Relaxed structures from a DFT study of a Ga vacancy near the interface of Al2O3 on As-terminated In0.5Ga0.5As(001)

They can include metastable forms and reference structures, such as a clean host or a free molecule. Learned potentials proposed many of the starting structures, and made any amorphous part.

A periodic cell (Al58As56Ga23H4In24O81, charge +1), relaxed in r2SCAN:
246
Lattice="11.849 0 0 0 11.7451 0 -0.5169 -0.4714 31.2563" pbc="T T T"
As 0.925 0.697 0.228
As 4.14 4.684 0.223
As 7.963 2.042 0.261
As 8.119 7.715 0.261
As 10.636 4.79 0.417
H 5.251 5.7 0.442
As 0.658 6.457 0.522
As 3.462 9.307 0.639
As 9.602 9.671 0.654
In 11.795 2.711 1.575
In 5.788 8.685 1.565
Ga 2.64 11.421 1.611
In 5.72 2.895 1.696
Ga 8.523 11.713 1.764
Ga 2.618 5.673 1.924
Ga 8.999 5.902 1.868
In 11.686 8.57 1.901
As 4.098 1.258 3.021
As 10.082 1.345 3.132
As 7.381 4.377 3.123
As 4.184 7.149 3.2
As 7.25 10.132 3.225
As 1.409 4.066 3.314
As 1.391 10.09 3.319
As 10.126 7.245 3.528
Ga 8.679 2.791 4.586
In 5.646 11.619 4.65
Ga 2.84 2.67 4.686
In 5.712 5.668 4.71
Ga 2.806 8.596 4.685
In 11.58 11.569 4.684
In 11.71 5.599 4.784
Ga 8.645 8.708 4.782
As 1.423 1.23 6.148
As 7.313 1.316 6.091
As 4.165 4.142 6.178
As 10.009 4.188 6.172
As 1.453 7.137 6.173
As 7.284 7.182 6.182
As 4.124 10.104 6.162
As 10.032 10.133 6.224
In 11.659 2.718 7.584
Ga 2.799 5.653 7.595
Ga 8.669 5.71 7.62
In 11.667 8.604 7.62
Ga 8.652 11.61 7.609
In 5.742 2.696 7.666
In 5.715 8.655 7.66
Ga 2.756 11.521 7.651
As 1.402 4.212 9.043
As 10.052 1.277 9.068
As 7.294 4.245 9.097
As 4.125 7.122 9.081
As 10.049 7.165 9.107
As 1.409 10.046 9.139
As 7.32 10.14 9.109
As 4.141 1.217 9.151
Ga 2.72 2.728 10.501
Ga 8.688 2.764 10.48
In 11.624 5.62 10.524
In 11.639 11.549 10.543
In 5.723 5.73 10.596
Ga 2.798 8.555 10.581
Ga 8.685 8.672 10.563
In 5.711 11.482 10.678
As 1.374 1.316 11.989
As 7.326 1.365 11.984
As 4.083 4.184 12.04
As 10.032 4.168 11.989
As 7.293 7.235 12.033
As 1.387 7.044 12.055
As 4.174 9.892 12.128
As 10.086 10.11 12.06
Ga 2.766 11.518 13.312
Ga 8.713 -0.051 13.444
Ga 8.652 5.681 13.35
In 11.62 2.753 13.504
In -0.208 8.561 13.547
In 5.822 2.831 13.559
As 2.849 5.682 13.615
In 5.65 8.364 13.829
As 4.169 1.187 14.74
As 1.352 10.236 14.824
As 7.375 10.228 14.837
As 9.915 7.113 14.896
As 1.316 4.205 15.049
As 7.262 4.516 15.008
As 9.987 1.441 15.073
In 5.29 6.202 15.904
In 5.761 -0.123 16.345
Ga 2.871 2.537 16.284
Ga 8.687 8.772 16.314
In 11.474 -0.229 16.451
Ga 8.66 3.092 16.473
In -0.244 5.921 16.494
Ga 2.549 9.943 16.977
As 4.466 3.979 17.403
As 6.482 7.993 17.529
As 0.696 8.195 17.65
As 1.874 0.566 17.655
H 8.414 0.511 17.765
As 7.3 1.541 17.776
As 10.468 9.534 17.925
As 4.819 9.797 18.006
As 10.067 4.583 18.237
H 0.803 7.806 19.114
Al 3.057 4.044 19.302
O 9.612 -0.156 19.736
O 1.444 4.711 19.737
O 6.933 5.913 19.805
O 0.051 1.998 19.916
Al -0.111 3.787 19.871
Al 6.957 7.85 19.916
Al 1.624 1.062 20.011
Al 8.686 5.737 19.975
Al 7.46 1.801 20.225
O 7 9.612 20.195
O 2.838 2.483 20.261
O 4.471 0.342 20.376
O 8.818 7.509 20.383
Al 10.433 1.124 20.481
O 9.148 2.398 20.508
O 3.86 5.174 20.511
Al 8.356 10.71 20.493
Al 5.615 10.803 20.548
O 6.032 2.809 20.702
Al 4.449 1.954 20.812
Al 5.511 5.755 20.835
O 7.112 0.189 20.88
Al 2.174 5.857 21.02
O 5.488 7.519 21.072
O 1.196 -0.081 21.245
O 2.672 7.534 21.391
O 11.196 3.871 21.605
O 8.78 4.997 21.611
O 0.41 6.419 21.579
Al 9.879 8.283 21.646
O -0.265 8.928 21.805
O 9.176 9.919 21.852
Al 9.35 3.357 22.021
Al 4.184 8.323 22.005
O 4.774 10.031 22.001
O 10.546 0.817 22.261
Al 0.697 10.439 22.336
O 6.254 5.151 22.382
Al 1.116 7.885 22.361
O 4.323 2.719 22.484
Al 6.148 3.358 22.452
O 2.017 4.832 22.517
O 7.781 2.581 22.603
Al 0.202 5.041 22.631
Al 7.936 5.934 22.92
Al 2.747 3.352 22.992
O 9.316 7.198 22.974
O 1.969 9.427 23.009
Al 9.77 10.899 23.189
Al 11.437 1.915 23.341
O 1.275 2.495 23.381
Al 4.817 10.997 23.55
O 5.899 0.793 23.694
O 10.098 3.044 23.686
O 4.13 7.727 23.712
O 11.443 10.762 23.779
O 8.497 0.061 23.979
Al 7.487 1.51 23.989
O 3.559 0.535 24.136
O 1.254 7.335 24.069
O 7.117 7.112 24.2
O 6.101 3.177 24.293
O -0.379 5.198 24.325
O 8.311 4.881 24.388
O 6.167 10.066 24.365
Al 4.665 1.938 24.48
Al 2.61 8.594 24.548
O 9.096 9.476 24.511
Al 8.842 7.754 24.608
O 3.279 3.338 24.717
Al 5.429 7.211 24.78
O 3.799 9.982 24.836
Al 9.966 4.343 24.917
O -0.042 1.404 25.014
Al 7.757 10.483 24.95
Al 6.692 4.624 25.124
Al 1.5 2.37 25.291
O 5.151 5.512 25.293
Al 0.826 6.148 25.315
Al -0.125 -0.295 25.38
Al 3.045 -0.3 25.678
O 7.913 1.679 25.79
Al 3.649 4.662 25.887
O 2.471 5.898 25.945
O 9.604 6.977 25.935
O 1.371 10.74 25.913
Al 5.358 9.871 25.981
O 2.482 1.293 26.313
O 4.977 1.954 26.284
O 0.972 3.657 26.305
O 5.363 8.114 26.313
O 2.262 8.44 26.31
O 10.326 0.031 26.47
O 9.869 3.475 26.452
Al 9.554 1.674 26.585
O 7.154 10.27 26.586
Al 6.589 2.313 26.794
O 6.826 4.079 26.767
O 0.31 6.732 26.908
O 4.435 11.103 26.888
Al 10.589 7.56 27.253
O 11.167 9.255 27.259
Al 1.16 9.555 27.332
O 3.549 3.855 27.491
Al 2.157 6.987 27.482
Al 3.524 2.033 27.569
Al 1.113 3.648 28.033
Al 5.227 7.621 28.044
Al 10.655 10.829 27.988
O 3.857 6.517 28.235
Al 7.731 10.006 28.249
Al 9.71 3.701 28.311
O 8.449 8.447 28.344
O 9.406 1.921 28.359
Al 6.774 4.843 28.362
O 6.609 6.58 28.421
O 0.5 11.134 28.36
O 6.933 2.015 28.456
O 1.884 2.127 28.655
O 11.363 4.098 28.722
O 1.697 5.298 28.722
O 1.795 8.447 28.655
O 9.084 11.101 28.731
Al 4.778 11.202 28.656
O 8.483 4.909 28.763
O 10.363 6.752 28.842
O 4.722 9.15 28.795
O 4.489 1.327 28.917
Al 3.639 4.896 29.01
O 6.579 11.153 29.008
Al 8.46 6.851 29.1
Al 8.03 0.786 29.22
O 5.455 4.094 29.248
O 3.003 11.032 29.205
Al 1.576 0.446 29.367
Al -0.072 5.732 29.371
Al 3.077 9.267 29.594
Al 5.696 2.347 29.727
H 9.514 9.413 30.483

A periodic cell (Al58As56Ga23H4In24O81, charge -1), relaxed in r2SCAN:
246
Lattice="11.849 0 0 0 11.7451 0 -0.5169 -0.4714 31.2563" pbc="T T T"
As 0.952 0.778 0.226
As 7.938 2.086 0.211
As 4.159 4.75 0.205
As 8.137 7.774 0.254
As 10.704 4.91 0.402
H 5.275 5.773 0.354
As 0.724 6.582 0.493
As 3.492 9.402 0.635
As 9.625 9.738 0.632
In -0.007 2.814 1.565
In 5.815 8.763 1.566
Ga 2.68 11.522 1.609
Ga 8.548 0.05 1.748
In 5.753 2.994 1.699
Ga 2.667 5.784 1.911
Ga 9.043 5.995 1.864
In 11.722 8.677 1.903
As 4.139 1.357 3.023
As 10.115 1.444 3.106
As 7.431 4.47 3.118
As 4.222 7.254 3.205
As 7.28 10.225 3.21
As 1.459 4.181 3.297
As 1.431 10.2 3.322
As 10.173 7.337 3.525
Ga 8.736 2.889 4.599
In 5.694 -0.025 4.662
In 11.626 -0.048 4.692
Ga 2.889 2.796 4.688
In 5.76 5.774 4.71
Ga 2.85 8.719 4.713
In -0.074 5.71 4.801
Ga 8.684 8.81 4.778
As 1.458 1.389 6.141
As 7.359 1.424 6.096
As 4.218 4.258 6.183
As 10.082 4.285 6.177
As 1.513 7.248 6.195
As 7.319 7.293 6.174
As 4.162 10.244 6.192
As 10.068 10.246 6.205
Ga 8.701 -0.029 7.625
Ga 2.866 5.767 7.645
Ga 8.724 5.816 7.607
In 11.713 8.738 7.624
Ga 2.797 -0.023 7.676
In 5.8 2.819 7.689
In -0.114 2.856 7.663
In 5.743 8.753 7.682
As 10.102 1.384 9.089
As 7.398 4.333 9.098
As 1.455 4.376 9.127
As 4.166 7.243 9.123
As 10.088 7.274 9.065
As 1.433 10.242 9.088
As 7.352 10.256 9.107
As 4.163 1.446 9.215
Ga 8.762 8.784 10.539
In -0.145 -0.047 10.598
Ga 8.777 2.863 10.556
In 5.826 5.813 10.583
In -0.158 5.869 10.601
Ga 2.685 8.681 10.557
In 5.732 -0.114 10.655
Ga 2.798 2.999 10.703
As 7.388 1.413 12.016
As 10.169 4.247 12.042
As 7.426 7.296 11.991
As 4.164 10.038 12.016
As 1.437 1.46 12.07
As 1.541 7.147 12.056
As 10.142 10.195 12.064
As 4.333 4.47 12.288
Ga 2.811 -0.153 13.345
Ga 8.725 5.717 13.376
In -0.115 8.569 13.433
Ga 8.71 -0.079 13.465
In 5.895 2.837 13.628
In 5.555 8.328 13.571
In -0.087 2.895 13.697
As 3.764 6.219 14.118
As 4.163 1.235 14.828
As 7.307 10.114 14.766
As 1.385 10.247 14.829
As 10.035 7.111 14.877
As 10.058 1.393 15.05
As 7.404 4.45 15.087
As 1.515 4.218 15.287
Ga 8.671 8.681 16.232
In 5.722 -0.237 16.31
In 5.284 5.608 16.282
Ga 2.714 2.377 16.461
Ga 8.744 2.963 16.475
In -0.231 5.769 16.508
In 11.471 11.453 16.465
Ga 2.468 9.834 17.011
As 6.39 7.843 17.445
H 8.489 0.333 17.692
As 7.371 1.357 17.718
As 0.61 8.118 17.66
As 1.836 0.41 17.806
As 4.517 3.365 17.816
As 10.387 9.472 17.899
As 4.752 9.678 17.979
As 10.001 4.529 18.257
H 0.751 7.82 19.145
Al 2.975 3.948 19.429
O 1.381 4.661 19.745
O 9.564 -0.23 19.762
O 6.869 5.853 19.805
Al -0.184 3.727 19.858
Al 6.889 7.789 19.852
O 0.008 1.934 19.955
Al 8.624 5.668 19.965
Al 1.576 1.002 20.136
Al 7.474 1.699 20.144
O 6.941 9.549 20.144
O 4.436 0.352 20.301
O 8.753 7.446 20.379
Al 10.397 1.042 20.496
O 9.128 2.32 20.514
O 3.798 5.147 20.548
Al 8.293 10.633 20.488
Al 5.544 10.768 20.47
Al 4.501 1.996 20.635
O 2.69 2.476 20.647
O 6.133 2.774 20.673
O 7.057 0.121 20.86
Al 5.462 5.71 20.852
Al 2.11 5.829 21.032
O 5.435 7.474 21.059
O 1.121 -0.143 21.338
O 2.609 7.507 21.395
O 11.14 3.825 21.593
O 8.735 4.933 21.602
O 0.365 6.366 21.595
Al 9.812 8.223 21.637
O -0.334 8.866 21.843
O 9.103 9.853 21.863
Al 9.32 3.298 22.012
Al 4.136 8.29 21.979
O 4.707 10.009 21.953
O 10.488 0.723 22.276
O 4.412 2.652 22.432
Al 6.172 3.293 22.426
O 6.229 5.101 22.386
Al 1.057 7.825 22.387
Al 0.619 10.365 22.393
O 1.977 4.739 22.483
O 7.789 2.522 22.64
Al 0.177 4.96 22.62
Al 2.704 3.16 22.672
Al 7.907 5.878 22.9
O 9.268 7.142 22.972
O 1.899 9.365 23.043
Al 9.716 10.838 23.195
Al 11.403 1.833 23.323
O 1.231 2.404 23.282
Al 4.781 10.957 23.515
O 5.877 0.722 23.728
O 10.084 2.975 23.674
O 4.093 7.695 23.691
O 11.379 10.702 23.826
O 8.451 -0.002 23.996
Al 7.455 1.458 24.004
O 3.518 0.496 24.076
O 1.23 7.251 24.08
O 7.077 7.037 24.211
O 6.1 3.126 24.288
O 11.429 5.144 24.303
O 6.114 9.977 24.327
Al 4.621 1.921 24.4
O 8.298 4.835 24.369
Al 2.574 8.533 24.547
O 9.037 9.41 24.515
O 3.219 3.273 24.58
Al 8.798 7.689 24.609
Al 5.382 7.162 24.76
O 3.751 9.949 24.815
Al 9.941 4.277 24.885
Al 7.691 10.415 24.927
O -0.035 1.385 25
Al 6.664 4.601 25.079
Al 1.526 2.379 25.175
O 5.105 5.457 25.242
Al 0.82 6.027 25.311
Al -0.143 -0.3 25.391
Al 3.009 -0.315 25.635
O 7.887 1.646 25.793
Al 3.596 4.586 25.778
O 2.485 5.882 25.927
O 9.565 6.936 25.943
Al 5.296 9.828 25.95
O 1.345 10.726 25.927
O 4.928 1.95 26.234
O 0.981 3.687 26.202
O 2.45 1.287 26.251
O 5.312 8.069 26.291
O 2.231 8.419 26.308
O 9.85 3.437 26.434
O 10.307 0.019 26.47
Al 9.515 1.645 26.586
O 7.085 10.233 26.565
Al 6.541 2.309 26.742
O 6.809 4.074 26.732
O 4.401 11.091 26.846
O 0.299 6.677 26.883
Al 10.593 7.514 27.222
O 11.141 9.219 27.248
Al 1.135 9.536 27.33
O 3.502 3.834 27.428
Al 3.49 2.014 27.509
Al 2.14 6.96 27.46
Al 1.096 3.645 27.948
Al 5.198 7.6 28.027
Al 10.61 10.791 27.973
O 3.828 6.507 28.234
Al 7.672 9.999 28.23
Al 9.683 3.688 28.282
Al 6.749 4.827 28.329
O 8.392 8.447 28.349
O 9.369 1.913 28.357
O 6.887 1.998 28.405
O 6.582 6.563 28.413
O 0.445 11.105 28.37
O 1.837 2.112 28.581
O 1.768 8.424 28.65
Al 4.737 11.197 28.614
O 11.345 4.08 28.661
O 1.675 5.266 28.69
O 9.032 11.094 28.695
O 8.455 4.889 28.75
O 10.337 6.734 28.819
O 4.692 9.14 28.759
O 4.441 1.318 28.877
Al 3.609 4.871 28.958
O 6.531 11.153 28.987
Al 8.436 6.848 29.086
O 2.957 11.019 29.145
Al 7.988 0.787 29.19
O 5.414 4.073 29.19
Al 1.539 0.445 29.328
Al -0.104 5.699 29.367
Al 3.052 9.261 29.572
Al 5.66 2.332 29.682
H 9.545 9.46 30.46

A periodic cell (Al58As56Ga23H4In24O81, net moment 1 μB), relaxed in r2SCAN:
246
Lattice="11.849 0 0 0 11.7451 0 -0.5169 -0.4714 31.2563" pbc="T T T"
As 0.955 0.745 0.235
As 7.951 2.071 0.234
As 4.148 4.706 0.2
As 8.139 7.742 0.264
As 10.68 4.848 0.407
H 5.256 5.735 0.375
As 0.701 6.515 0.492
As 3.5 9.364 0.638
As 9.626 9.704 0.636
In -0.01 2.771 1.572
In 5.824 8.728 1.561
Ga 2.682 11.479 1.609
Ga 8.549 0.012 1.744
In 5.749 2.953 1.686
Ga 2.652 5.721 1.905
Ga 9.037 5.948 1.869
In 11.723 8.623 1.883
As 4.143 1.315 3.02
As 10.117 1.394 3.108
As 7.421 4.424 3.118
As 4.221 7.192 3.184
As 7.29 10.181 3.216
As 1.455 4.128 3.311
As 1.429 10.14 3.308
As 10.174 7.297 3.518
In 5.7 -0.065 4.649
Ga 8.732 2.84 4.58
Ga 2.896 2.738 4.687
In 5.755 5.726 4.706
Ga 2.849 8.644 4.674
In 11.628 11.637 4.672
In 11.759 5.662 4.79
Ga 8.695 8.764 4.776
As 1.468 1.307 6.13
As 7.373 1.372 6.091
As 4.174 10.151 6.136
As 4.22 4.208 6.188
As 10.069 4.234 6.164
As 1.5 7.199 6.18
As 7.338 7.234 6.171
As 10.082 10.199 6.214
Ga 8.719 -0.07 7.624
In -0.119 2.793 7.609
Ga 2.829 5.706 7.624
Ga 8.729 5.758 7.612
In -0.12 8.694 7.627
In 5.764 8.705 7.646
Ga 2.818 11.592 7.611
In 5.838 2.787 7.674
As 4.204 1.289 9.089
As 10.118 1.349 9.087
As 1.472 4.247 9.09
As 7.401 4.313 9.128
As 4.189 7.182 9.069
As 10.124 7.211 9.083
As 1.455 10.181 9.118
As 7.374 10.184 9.096
Ga 2.786 8.603 10.515
Ga 8.767 8.712 10.53
In -0.137 -0.079 10.604
In 5.806 -0.114 10.619
Ga 2.924 2.827 10.56
Ga 8.8 2.841 10.553
In 5.652 5.637 10.605
In -0.115 5.733 10.572
As 7.371 7.155 11.938
As 1.462 1.431 12.042
As 7.415 1.436 12.036
As 1.465 7.202 12.019
As 4.149 10.078 12.016
As 10.107 10.19 12.044
As 10.158 4.252 12.088
As 3.999 4.352 12.123
In 6.15 9 13.261
Ga 2.77 -0.15 13.42
Ga 8.897 0.109 13.513
In 5.727 2.895 13.462
Ga 8.673 5.685 13.459
In -0.166 8.635 13.486
In 0.08 3.026 13.662
As 4.129 1.299 14.829
As 9.988 7.138 14.879
As 1.425 10.146 14.872
As 7.512 10.42 14.945
As 7.239 4.406 15.05
As 3.12 6.317 14.983
As 10.28 1.494 15.151
As 1.519 4.424 15.551
Ga 2.671 8.493 16.273
Ga 8.718 8.729 16.285
Ga 8.639 2.907 16.447
In 5.525 11.491 16.384
In 5.259 5.617 16.503
Ga 2.806 2.444 16.592
In -0.12 11.474 16.622
In 11.406 5.83 16.663
As 6.471 7.864 17.396
H 8.414 0.253 17.68
As 0.566 8.027 17.668
As 4.543 9.441 17.716
As 2.092 0.471 17.842
As 7.304 1.286 17.754
As 4.618 3.38 17.916
As 10.462 9.514 17.946
As 9.882 4.46 18.287
H 0.868 7.771 19.131
Al 2.965 3.95 19.456
O 9.568 -0.202 19.744
O 1.366 4.672 19.74
O 6.821 5.909 19.808
Al 6.851 7.848 19.835
Al -0.209 3.754 19.862
O -0.023 1.969 19.965
Al 8.57 5.71 19.975
Al 1.542 1.053 20.106
O 6.891 9.635 20.097
Al 7.478 1.718 20.186
O 4.543 0.374 20.269
O 8.718 7.492 20.376
Al 10.387 1.063 20.515
O 9.123 2.343 20.535
Al 8.315 10.651 20.481
O 3.776 5.183 20.552
Al 4.506 2.012 20.658
O 2.696 2.494 20.675
O 6.137 2.79 20.699
Al 5.634 10.858 20.659
Al 5.43 5.767 20.875
O 7.135 0.154 20.986
Al 2.093 5.853 21.038
O 5.408 7.54 21.054
O 1.105 -0.115 21.306
O 2.597 7.532 21.405
O 11.114 3.877 21.589
O 8.699 4.964 21.601
O 0.356 6.393 21.603
Al 9.809 8.239 21.638
O -0.339 8.893 21.844
O 9.094 9.865 21.86
Al 9.311 3.337 22.024
Al 4.108 8.335 21.999
O 4.716 10.054 22.01
O 10.477 0.736 22.288
O 4.408 2.667 22.448
Al 6.163 3.329 22.445
O 6.204 5.141 22.395
Al 1.049 7.854 22.396
Al 0.621 10.399 22.382
O 1.962 4.755 22.485
Al 0.166 4.986 22.63
O 7.785 2.562 22.664
Al 2.693 3.175 22.684
Al 7.89 5.908 22.914
O 9.264 7.161 22.972
O 1.907 9.398 23.038
Al 9.707 10.845 23.206
Al 11.391 1.843 23.342
O 1.219 2.418 23.294
Al 4.774 10.984 23.581
O 5.872 0.746 23.743
O 10.087 3.006 23.678
O 4.085 7.724 23.703
O 11.38 10.722 23.825
O 8.451 0.017 24.01
Al 7.455 1.476 24.012
O 3.513 0.518 24.106
O 1.218 7.289 24.091
O 7.072 7.072 24.212
O 6.087 3.154 24.301
O 11.424 5.172 24.315
Al 4.617 1.947 24.418
O 8.29 4.863 24.379
O 6.114 10.007 24.365
O 9.037 9.433 24.514
O 3.211 3.291 24.59
Al 8.798 7.712 24.612
Al 2.564 8.562 24.561
Al 5.377 7.184 24.77
O 3.747 9.969 24.844
Al 9.936 4.302 24.898
O -0.047 1.399 25.018
Al 7.698 10.44 24.956
Al 6.659 4.619 25.101
Al 1.519 2.393 25.19
O 5.103 5.48 25.256
Al 0.812 6.059 25.321
Al -0.15 -0.291 25.398
Al 3.002 -0.296 25.664
O 7.883 1.661 25.804
Al 3.59 4.606 25.787
O 2.478 5.901 25.932
O 9.563 6.96 25.949
O 1.339 10.738 25.936
Al 5.301 9.843 25.987
O 0.977 3.699 26.217
O 2.442 1.304 26.272
O 4.926 1.966 26.251
O 5.313 8.083 26.305
O 2.227 8.435 26.321
O 9.845 3.454 26.443
O 10.3 0.027 26.481
Al 9.515 1.66 26.592
O 7.095 10.244 26.593
O 6.807 4.085 26.748
Al 6.54 2.321 26.761
O 0.294 6.693 26.902
O 4.401 11.111 26.87
Al 10.584 7.534 27.235
O 11.138 9.236 27.262
Al 1.131 9.549 27.343
O 3.502 3.849 27.436
Al 3.491 2.03 27.524
Al 2.142 6.975 27.47
Al 1.098 3.653 27.96
Al 5.203 7.609 28.04
Al 10.612 10.809 27.988
O 3.83 6.52 28.245
Al 9.685 3.699 28.294
Al 6.751 4.838 28.343
Al 7.678 10.008 28.258
O 9.37 1.923 28.365
O 6.888 2.013 28.426
O 6.586 6.574 28.422
O 8.398 8.456 28.37
O 0.451 11.119 28.378
O 1.84 2.125 28.604
Al 4.741 11.213 28.636
O 11.347 4.095 28.671
O 1.68 5.28 28.693
O 1.767 8.435 28.662
O 9.037 11.104 28.72
O 8.458 4.901 28.761
O 10.338 6.745 28.83
O 4.699 9.151 28.769
O 4.442 1.332 28.894
Al 3.611 4.881 28.964
O 6.535 11.166 29.008
Al 8.438 6.851 29.095
Al 7.992 0.798 29.202
O 5.415 4.088 29.204
O 2.965 11.027 29.171
Al 1.545 0.454 29.342
Al -0.09 5.719 29.347
Al 3.058 9.266 29.579
Al 5.657 2.348 29.699
H 9.535 9.426 30.462

A periodic cell (Al58As56Ga23H4In24O81, net moment 1 μB), relaxed in r2SCAN:
246
Lattice="11.849 0 0 0 11.7451 0 -0.5169 -0.4714 31.2563" pbc="T T T"
As 0.95 0.76 0.241
As 7.95 2.076 0.219
As 4.177 4.76 0.227
As 8.153 7.778 0.264
As 10.747 4.941 0.423
H 5.295 5.783 0.357
As 0.768 6.61 0.517
As 3.506 9.395 0.644
As 9.646 9.74 0.634
In 0.021 2.82 1.558
In 5.84 8.772 1.557
Ga 2.7 11.521 1.608
In 5.776 3 1.7
Ga 8.571 0.052 1.75
Ga 2.701 5.797 1.935
Ga 9.067 6.008 1.873
In 11.744 8.694 1.913
As 4.163 1.36 3.02
As 10.143 1.449 3.104
As 7.461 4.474 3.117
As 4.266 7.267 3.217
As 7.307 10.223 3.213
As 1.489 4.178 3.297
As 1.462 10.207 3.331
As 10.201 7.346 3.531
In 5.724 -0.018 4.648
Ga 8.765 2.894 4.59
In 11.656 -0.038 4.686
Ga 2.92 2.795 4.685
In 5.809 5.786 4.715
Ga 2.887 8.727 4.708
In -0.041 5.713 4.785
Ga 8.718 8.818 4.778
As 1.493 1.384 6.147
As 7.391 1.425 6.084
As 4.247 4.271 6.171
As 10.121 4.289 6.166
As 1.544 7.254 6.178
As 7.38 7.293 6.192
As 4.199 10.25 6.187
As 10.106 10.252 6.205
Ga 8.737 -0.02 7.609
In -0.088 2.854 7.645
Ga 2.895 5.782 7.62
Ga 8.8 5.82 7.616
In -0.096 8.738 7.608
Ga 2.834 -0.034 7.672
In 5.831 2.829 7.657
In 5.792 8.768 7.661
As 10.138 1.382 9.081
As 7.45 4.325 9.062
As 1.495 4.372 9.099
As 4.215 7.249 9.095
As 10.181 7.27 9.104
As 1.463 10.228 9.098
As 7.404 10.258 9.094
As 4.197 1.454 9.187
Ga 8.809 2.866 10.531
In 5.886 5.811 10.518
Ga 2.805 8.715 10.53
Ga 8.817 8.796 10.524
In 5.791 -0.078 10.61
In -0.116 -0.047 10.593
In -0.08 5.801 10.638
Ga 2.818 2.985 10.657
As 7.462 7.304 11.941
As 7.414 1.438 12.003
As 10.169 4.249 12.045
As 4.201 10.115 11.981
As 1.436 1.49 12.053
As 1.58 7.239 12.088
As 10.172 10.201 12.066
As 4.361 4.469 12.18
Ga 2.808 -0.119 13.314
Ga 8.724 5.738 13.356
Ga 8.71 -0.068 13.458
In 5.593 8.389 13.453
In -0.13 8.607 13.52
In 5.885 2.849 13.596
In -0.12 2.883 13.698
As 3.741 6.295 13.858
As 4.157 1.254 14.796
As 7.292 10.135 14.752
As 1.385 10.299 14.818
As 10.017 7.108 14.889
As 7.346 4.506 15.041
As 10.004 1.421 15.058
As 1.466 4.243 15.241
In 5.204 5.689 16.228
Ga 8.655 8.706 16.217
In 5.704 -0.208 16.3
Ga 2.7 2.432 16.392
In 11.453 -0.248 16.46
Ga 8.68 3.018 16.481
In -0.243 5.774 16.523
Ga 2.452 9.867 17.002
As 6.356 7.876 17.413
As 0.598 8.145 17.644
H 8.443 0.4 17.707
As 7.31 1.411 17.727
As 4.486 3.518 17.672
As 1.833 0.449 17.759
As 10.373 9.5 17.879
As 4.734 9.71 17.966
As 9.987 4.534 18.259
H 0.739 7.857 19.129
Al 2.983 3.936 19.399
O 9.552 -0.227 19.748
O 1.379 4.646 19.742
O 6.852 5.847 19.785
Al 6.87 7.778 19.838
O -0.015 1.935 19.938
Al -0.188 3.726 19.859
Al 8.608 5.667 19.965
Al 1.556 1.002 20.089
O 6.934 9.538 20.123
Al 7.419 1.705 20.164
O 4.412 0.299 20.328
O 8.736 7.443 20.369
Al 10.369 1.053 20.488
O 9.086 2.321 20.512
O 2.722 2.436 20.485
O 3.788 5.125 20.543
Al 8.286 10.628 20.471
Al 5.541 10.738 20.486
O 6.032 2.734 20.702
Al 4.431 1.909 20.777
Al 5.446 5.7 20.838
O 7.042 0.108 20.854
Al 2.101 5.812 21.023
O 5.419 7.466 21.043
O 1.116 -0.139 21.308
O 2.601 7.49 21.388
O 11.126 3.818 21.595
O 8.711 4.932 21.601
O 0.349 6.362 21.58
Al 9.799 8.218 21.631
O -0.343 8.865 21.823
O 9.091 9.85 21.849
Al 9.294 3.296 22.012
Al 4.124 8.273 21.983
O 4.713 9.983 21.971
O 10.474 0.738 22.268
Al 6.127 3.295 22.444
O 6.202 5.095 22.376
Al 1.048 7.825 22.37
Al 0.616 10.368 22.368
O 4.33 2.647 22.483
O 1.955 4.759 22.504
O 7.751 2.526 22.633
Al 0.146 4.973 22.62
Al 2.692 3.24 22.87
Al 7.883 5.876 22.904
O 9.255 7.135 22.966
O 1.896 9.365 23.024
Al 9.703 10.834 23.182
Al 11.382 1.841 23.33
O 1.217 2.416 23.337
Al 4.769 10.943 23.528
O 5.858 0.729 23.709
O 10.058 2.981 23.675
O 4.077 7.681 23.695
O 11.37 10.699 23.801
O 8.44 -0.007 23.988
Al 7.443 1.448 23.996
O 3.509 0.484 24.106
O 1.209 7.263 24.069
O 7.061 7.042 24.202
O 6.062 3.129 24.295
O 11.413 5.144 24.31
O 6.107 9.989 24.345
Al 4.612 1.899 24.442
O 8.27 4.832 24.373
Al 2.556 8.533 24.545
O 9.032 9.406 24.508
Al 8.788 7.685 24.606
O 3.207 3.283 24.652
Al 5.37 7.159 24.766
O 3.741 9.934 24.823
Al 9.918 4.284 24.893
Al 7.692 10.413 24.939
O -0.082 1.365 25.01
Al 6.645 4.591 25.1
Al 1.47 2.345 25.242
O 5.093 5.458 25.268
Al 0.788 6.06 25.309
Al -0.173 -0.331 25.383
Al 2.994 -0.336 25.654
O 7.87 1.637 25.786
Al 3.59 4.6 25.835
O 2.443 5.864 25.936
O 9.552 6.925 25.941
O 1.323 10.709 25.921
Al 5.294 9.82 25.964
O 2.435 1.263 26.28
O 4.919 1.931 26.259
O 0.937 3.645 26.256
O 5.307 8.062 26.299
O 2.212 8.404 26.308
O 9.826 3.43 26.434
O 10.279 -0.01 26.467
Al 9.506 1.631 26.576
O 7.087 10.222 26.575
O 6.794 4.057 26.748
Al 6.535 2.291 26.759
O 0.274 6.681 26.888
O 4.391 11.075 26.86
Al 10.563 7.506 27.238
O 11.124 9.208 27.254
Al 1.117 9.521 27.332
Al 3.475 2.001 27.539
O 3.492 3.822 27.46
Al 2.109 6.948 27.472
Al 1.07 3.626 27.992
Al 5.182 7.583 28.034
Al 10.598 10.78 27.978
O 3.809 6.489 28.232
Al 7.669 9.977 28.24
O 9.359 1.892 28.347
Al 9.664 3.671 28.278
Al 6.735 4.812 28.347
O 8.394 8.424 28.344
O 6.881 1.977 28.418
O 6.567 6.549 28.431
O 0.434 11.095 28.372
O 1.831 2.098 28.613
Al 4.729 11.178 28.629
O 11.317 4.058 28.693
O 1.651 5.25 28.717
O 1.754 8.413 28.655
O 9.026 11.073 28.712
O 8.442 4.87 28.766
O 10.323 6.716 28.835
O 4.68 9.122 28.767
O 4.435 1.299 28.897
Al 3.589 4.863 28.985
O 6.525 11.13 28.998
Al 8.426 6.831 29.099
Al 7.984 0.766 29.196
O 5.406 4.053 29.209
O 2.947 11.003 29.154
Al 1.529 0.425 29.34
Al -0.138 5.674 29.412
Al 3.039 9.246 29.576
Al 5.657 2.314 29.695
H 9.57 9.452 30.463
